Computed values

crystal; case; theory; remark; Gibbs free energy increase at 25 °C between the two points that define the ωB97M-V barrier [kJ mol⁻¹]
cleavage of the Si–Si bond in the Si cluster model Si(OH)3-SiH2SiH3 by HF in water; associative pathway, 3 additional explicit waters, etchant concentration 1 mol/L; B3LYP-D4/C-PCM; this method missed its lab check; 85.9
the aqueous cleavage of the Si-O bond of Si(OH)2F-OSi(OH)3 (a cluster model of SiO2) by H2F3⁻; 3 further explicit waters, etchant at 1 mol/L, associative path; B3LYP-D4/C-PCM; this method missed its lab check; 51.3
the aqueous cleavage of the Si-O bond of Si(OH)3-OPO(OH)2 (a cluster model of phosphosilicate glass) by H2F3⁻; 3 further explicit waters, etchant at 1 mol/L, associative path; B3LYP-D4/C-PCM; this method missed its lab check; 49.7
water attack on B(OH)2–OSi(OH)3 with B–O bond rupture in the aqueous phase (molecular model of borosilicate glass); neat H₂O, associative path, 6 added explicit H₂O; B3LYP-D4/C-PCM; this method missed its lab check; 25.9
aqueous cleavage of the Ge-Si bond of GeH2-Si on an edge of a ten-atom cage cut from silicon and capped with H, as on a (100) face, with Si elsewhere (a cluster model of SiGe) by water; neat H₂O, direct path not via an adduct, 3 added explicit H₂O; B3LYP-D4/C-PCM; "this method missed its lab check; rough, as its top isn't a saddle; ωB97M-V's barriers for Ge and SiGe are far above those from measured etch rates"; 192.1
NH2O⁻ attack in aqueous solution that breaks the Si–Si bond of Si(OH)2-Si on a (100)-type edge of a ten-atom silicon cage passivated with hydrogen; associative pathway, 3 additional explicit waters, etchant concentration 1 mol/L; B3LYP-D4/C-PCM; this method missed its lab check; 61.5
Ge–O bond scission in Ge(OH)-OGeOH, a molecular model of GeO, via acidic hydrolysis with H3O⁺ in water; associative pathway, 3 additional explicit waters, etchant concentration 1 mol/L; B3LYP-D4/C-PCM; this method missed its lab check; 14.5
Cd-Te bond-breaking step in wet etching of CdTe (modeled by the Cd(OH)(H2O)2-TeH cluster) by liquid water; pure-water hydrolysis, 3 explicit water molecules added; B3LYP-D4/C-PCM; "this method missed its lab check; the metal has fewer neighbors than in many solids, so may react far more easily than its film; the metal may hold too few waters; ωB97M-V's barriers on metals are below measured ones"; 73.4